DFT-HSE06 gives substitutional iron on the molybdenum site (Fe_Mo) (site 3 of 3) in Mo3WSe4Te4 (space group Pmm2, #25) (site fraction 1/6) a calculated widest gap near the Fermi level of 0.713 eV and a calculated gap between filled and empty levels of 0.713 eV.
DSH gives strontium hafnate (SrHfO3) (space group Cmcm, #63) a calculated widest gap near the Fermi level of 7.002 eV and a calculated gap between filled and empty levels of 7.002 eV. In experiments on SrHfO3 (cubic perovskite, Pm-3m), the band gap is 6.1 eV.
HISS gives substitutional beryllium on the zinc site (Be_Zn) in LN-type zinc metatitanate (site fraction 1/8) a calculated widest gap near the Fermi level of 5.327 eV and a calculated gap between filled and empty levels of 5.327 eV. Measurements on undoped ZnTiO3 (R-3) find a band gap of 3.1 eV.
DSH predicts that substitutional arsenic on the tin site (As_Sn) in stannous oxalate (SnC2O4) (space group C2/c, #15) (site fraction 1/6) has a calculated widest gap near the Fermi level of 2.607 eV, a calculated gap between filled and empty levels of 1.144 eV, a net spin moment of the cell of 1 μB and a largest spin moment on one atom of 0.065 μB.